formula, space group, case, functional, result
W2MoSi6, Fmmm, -, SevenNet-0 (machine-learned potential), lowest Γ-point phonon frequency excluding acoustic modes (imaginary reported as negative) 78.82 cm^-1
InGaTe2, R-3m, "(11-20) surface, 8.4 Å film", PBEsol, average distance from each atom to its closest neighbor 2.795 angstrom; slab thickness between the outermost nuclei 6.910 angstrom; smallest interatomic separation 2.677 angstrom